Simulation summary

| Compound | Space group | Functional | net magnetic moment μ [μ_B/atom] |
|---|---|---|---|
| CeNiAsH2 | P63/mmc | DFT (r2SCAN) | 0.00 |